First-principles data

Crystal; System; Functional; Remark; Mean initial-state O 1s binding-energy shift (relative to the same atoms without the defect) [eV]
underdense amorphous InGaZnO4 of density 4.75 g/cm³; "13 non-hydroxyl O atoms (those within 4 Å of the defect) at interstitial H (charge +1; as a hydroxyl; nearest metals Ga at 2.4 Å, Ga at 2.6 Å, Zn at 2.7 Å, Zn at 2.9 Å and In at 3.2 Å)"; r2SCAN meta-GGA; "not checked against measurements; a learned potential made the glass; without the cell's charged background, about 0.2 eV higher per unit of positive charge"; 0.18